DFT results

Within DFT (r2SCAN), ScIn5O4 (space group P2/m, #10) is found to have a calculated bandgap of 0.00 eV.
Within DFT (r2SCAN), MgWB4 (space group P6/mmm, #191) is found to have a compression modulus of 222 GPa.
Sr4TaP (space group P2_1/m, #11) was studied in DFT (r2SCAN), where its formation energy equals -0.47 eV/atom.
Within DFT (r2SCAN), the (101) Co3Ga4 surface (space group P4/mmm, #123) is found to have a work function Φ of 4.28 eV.
Cs2Au2Hg (space group I4/mmm, #139) was studied in DFT (r2SCAN), where its density ρ equals 6.08 g/cm^3, its decomposition energy ΔEd (compound minus competing phases) equals 136 meV/atom and its cohesive energy Ec equals 1.93 eV/atom.
Within r2SCAN+U, Cu3MnO4 (space group P-43m) is found to have a m_net per magnetic atom (spins free to rotate) of 2.00 μ_B.
Within r2SCAN+rVV10, TiPtSb (space group F-43m, #216) is found to have a formation energy of -0.72 eV/atom.
Within DFT (r2SCAN), SrTiO (space group P-1, #2) is found to have a magnetic moment per atom of 0.00 Bohr magnetons per atom.
Sr4ScO5 (space group C2/m, #12) was studied in DFT (r2SCAN) (remark: the magnetic order is undecided), where its magnetic moment per atom equals 0.03 Bohr magnetons per atom.
Within AFQMC on cohesion (with the RPA's size correction), Na3MoN3 (space group Cmc21) is found to have a cohesive energy from auxiliary-field quantum Monte Carlo of 3.95 eV/atom and a fraction of the cohesive energy due to electron correlation of 64 %.
Within r2SCAN+rVV10, HfSnMoTe6 (space group P-1, #2) is found to have a formation energy of -0.43 eV/atom.
Within DFT (r2SCAN), PtSn4 (space group Ccce) is found to have a density ρ of 9.29 g/cm^3, a cohesive energy Ec of 3.96 eV/atom and a total density of states (TDOS) at EF of 0.288 per eV per atom.
Within r2SCAN+U, PdTiO3 (space group R-3, #148) is found to have a compression modulus of 185 GPa.
Within r2SCAN+rVV10, TaPd2Se4 (space group Fd-3m, #227) is found to have a magnetic moment per atom of 0.00 Bohr magnetons per atom.
Within PET-OMat, harmonic, on a structure that the potential relaxed and DFT didn't, HfMnSn2 (space group Pbam) is found to have a MLIP-predicted lowest ω_opt(Γ) (< 0 if imaginary) of 30 cm-1, a highest Γ-point phonon frequency without LO-TO splitting (machine-learning potential) of 242 cm-1, a MLIP-predicted frequency of the softest cell-doubling mode (negative for an unstable mode) of 27 cm-1, a frequency of the most unstable phonon mode with a machine-learned interatomic potential (negative, or 0 if all modes are stable) of 0 cm-1, a maximum phonon frequency (machine-learning potential) of 243 cm-1 and an average vibrational frequency calculated with a machine-learned force field of 132 cm-1.
Within DFT (r2SCAN), YAg3PdO4 (space group P3, #143) is found to have a formation energy of -1.23 eV/atom.